Ta((CH3)3CN)(N(CH3)2) adsorbed on Al-terminated Al3Ta(110) precovered with 17.2 Al per nm², 1.4 nm² cell by r2SCAN+rVV10//rev-vdW-DF2 (remark: the same calculation in rev-vdW-DF2 missed its lab check on clean surfaces; the surface itself rearranges) -> ΔE$_{f}$ [Ta(s), CH$_{4}$(g), NH$_{3}$(g), H$_{2}$(g) reference] 4.10 eV, E$_{ads}$ − E$_{ads}$(clean surface), positive if weaker 0.61 eV
AuAl$_{2}$ (gold dialuminide) (Fm$\bar{3}$m), Ar bound to the Al vacancy, Ar with 4 Au and 6 Al neighbors by RPBE on rescaled r2SCAN geometries (remark: not checked against measurements) -> vacancy trapping energy of interstitial argon neglecting zero-point energy (positive when trapping is favorable) 2.41 eV, zero-point-corrected vacancy binding energy E$_{bind}$ of interstitial Ar (ZPE from r2SCAN, positive when binding is favorable) 2.42 eV
all-amorphous Al$_{2}$O$_{3}$-on-InGaZn$_{4}$O$_{7}$ stack, O atom (bonded to 3 Zn at 2.00 to 2.07 Å and 1 In at 2.17 Å; 6.0 Å from the defect's centre; 6.9 Å into the amorphous InGaZn4O7 from the interface) at N on O's site with added H (charge +3; spin moment 1 μB; 5.8 Å into the amorphous InGaZn4O7 from the interface) in a stack by HSE06 ΔSCF (remark: atoms' shifts narrowly missed their lab check; one small model of the interface; the mean of any spin-split line; includes a wider rearrangement of the stack; atoms move off their sites) -> ΔE$_{B}$(O 1s) relative to the same atom in the defect-free system 0.66 eV
amorphous oxide of Ga and Zn in the atomic ratio 1:5, Zn atom (neighbours O at 1.93, 1.99, 2.03 and 2.05 Å; nearest metal Zn at 2.79 Å; 2.67 Å from the defect) at an O vacancy holding one H (charge 0; as H on metal; the missing O was bonded to 1 Ga and 2 Zn; nearest metals Zn at 1.8 Å, Zn at 2.1 Å, Zn at 2.7 Å, Ga at 2.7 Å and Zn at 2.8 Å) by HSE06 on r2SCAN geometries (remark: a learned potential made the glass; this form is never the stable one in HSE06) -> local s spin magnetization inside the PAW sphere 0.003 electrons, p spin population ρ$_{p}$ inside the atom's PAW sphere 0.002 electrons, net spin of d character in the atom's projector augmented-wave sphere 0.002 electrons
monolayer of MgCl$_{2}$ sliding over an identically oriented HfS$_{2}$ monolayer from the AbC AbC to the AbC BcA arrangement, stacking listed bottom to top, anions in uppercase, layers strained to a common in-plane lattice constant by r2SCAN+rVV10 (remark: not checked against measurements) -> a-axis lattice constant 3.622 Å, biaxial strain ε applied to the HfS$_{2}$ layer -0.14 %, biaxial strain ε applied to the MgCl$_{2}$ layer 0.26 %, change in the electrostatic potential discontinuity, top-side minus bottom-side vacuum -32.6 mV, 2D switchable OOP polarization (half the absolute change in dipole moment per area) 0.145 pC/m, layer–layer binding energy E$_{b}$ in the AbC AbC stacking 13.35 meV/Å^2
reaction Si3H8* → SiH3SiH2* + SiH3* on Ni/Si-terminated NiSi(111) precovered with 1.9 (EtCp) per nm², 1.54 nm² surface supercell by RPBE//rev-vdW-DF2 (remark: the barrier may be too high, as the path starts above the reactants' lowest state; the saddle has no imaginary mode on a rigid slab; an earlier saddle may be higher; the clean surface's value is doubtful; the clean surface's cell may differ in width) -> coverage-induced shift of the transition-state energy from its clean-surface value, both relative to the gas phase 0.24 eV
(101) surface of α-cristobalite SiO$_{2}$ with 4.9 Q³ silanols per nm², reaction Si-O-H* + AlMe3 → Si-O-AlMe2* + CH4 (next cycle's ligand exchange; following O-H* + SiCl4 → O-SiCl3* + HCl and then O-SiCl3* + H2O → O-SiCl2(OH)* + HCl and then O-SiCl2(OH)* + H2O → O-SiCl(OH)2* + HCl and then O-SiCl(OH)2* + H2O → O-Si(OH)3* + HCl; the grafted Si is bonded to one O of the surface), 1.63 nm² surface cell by r2SCAN+rVV10 -> saddle-point distance R(H···C) of the bond formed in the reaction 1.56 Å, saddle-point distance R(Al···O) of the bond formed in the reaction 1.89 Å, saddle-point distance R(O···H) of the bond broken in the reaction 1.13 Å, saddle-point distance R(Al···C) of the bond broken in the reaction 2.09 Å, lower limit of the transition-state imaginary vibrational frequency 973 cm^-1
oxygen vacancy with incorporated nitrogen near the interface between amorphous Al$_{2}$O$_{3}$ and the amorphous InGaZnO$_{4}$ beneath it, distance from interface 1 into the amorphous Al$_{2}$O$_{3}$: 0.6 Å by r2SCAN meta-GGA (remark: one site in one model; a lower structure may be missing; the passivant doesn't stay bonded at the defect; includes a wider rearrangement of the stack; an unsure charge correction; its depth differs with its charge; not checked against measurements) -> energy required to remove the N atom to a free atom, with the Fermi level at the VBM of amorphous InGaZnO$_{4}$ 4.61 eV, E$_{bind}$ of N (isolated-atom reference, positive = stable against loss of the atom), E$_{F}$ at mid-gap of amorphous InGaZnO$_{4}$ 2.34 eV
amorphous In-Ga-Zn oxide (In:Ga:Zn = 1:3:6), O atom (bonded to 3 Zn; 3.45 Å from the defect) at an O vacancy holding two H (charge +2; as one H on metal and a hydroxyl; the missing O was bonded to 2 Ga and 1 Zn; nearest metals Ga at 1.8 Å, Ga at 1.9 Å, Zn at 2.6 Å, Zn at 3.2 Å and Ga at 3.4 Å) by r2SCAN meta-GGA (remark: such values missed their lab check; a learned potential made the glass) -> electric quadrupole coupling constant C_Q of the O-17 nucleus 3.90 MHz, η (EFG) 0.45
4H-SiC (P63mc), B on Si's site next to Mg on Si's site, 4H polytype, charge -2, spin 1/2, on the quasi-cubic site of Si and the quasi-cubic site of Si, about C1 symmetry, nucleus: C with 4 Si at 1.87 to 1.90 Å, 2.88 Å from the atom with the most spin by r2SCAN on HSE06 geometries -> net spin within the atom's Voronoi cell 0.056 electrons
rutile germanium(IV) oxide, N–Al complex ($\mathrm{N_{O}}$–$\mathrm{Al_{Ge}}$), lowest-energy configuration for each charge state by r2SCAN meta-GGA (remark: depends on the cell's size; not checked against measurements) -> relaxation volume in charge state +4 with the Fermi level at the valence band maximum 15.9 Å3, V$_{rel}$ (q = +4, E$_{F}$ = CBM) 48.8 Å3, formation energy shift per percent of tensile biaxial (001) strain, q = +4, at E$_{F}$ = E$_{V}$ -377 meV/%, dE_f/dε for uniaxial stress ∥ [100] (ε > 0 in tension, q = +4, E$_{F}$ = E$_{VBM}$, min. over orientations) -157 meV/%, formation energy change per unit tensile strain under [100] uniaxial stress, highest value over orientations, q = +4, E$_{F}$ at the valence band maximum -43 meV/%
β-gallium sesquioxide (C2/m), Te replacing O, charge +1, spin 1/2, on the O site with 3 Ga at a mean 1.91 Å, about Cs symmetry, nucleus: Ga with 5 O at 1.90 to 2.14 Å and 1 Te at 2.53 Å, 2.53 Å from the atom with the most spin, mean of 2 alike by PBEsol on HSE06 geometries (remark: this charge is never the stable one; the isotropic part lacks core polarization) -> Fermi contact term for ⁶⁹Ga 36.4 MHz, anisotropic part (A∥ − a$_{iso}$)/2 of the ⁶⁹Ga hyperfine interaction 4.28 MHz